{"compound": "Mg5 Sc3", "space_group": "I4/mmm", "method": "hybrid DFT (HSE06)", "average DOS within approximately ±0.2 eV of the Fermi level [states/eV per atom]": 0.654}